Calculated properties

Within r²SCAN+D4, fluorite-type magnesium fluoride in Fm-3m (remark: doubtful: it includes the strain energy of another functional's geometry) is found to have an energy relative to the rutile structure of 167.2 meV/atom.